First-principles data

Calculations on a single Ru adatom on Ag-substituted Cu(111) (Ag in 1/4 of the top layer) with r2SCAN+rVV10 (remark: the added element's arrangement is assumed) yield a distance to the closest Cu atom at the energetically most favorable site of 2.45 Å, an adsorption height at the most stable site, measured from the clean surface's topmost atom of 1.46 Å, a QTAIM (Bader) charge at the minimum-energy site of 0.06 e and an absolute value of the Hirshfeld-projected spin moment on the adatom, most stable site of 2.46 Bohr magnetons.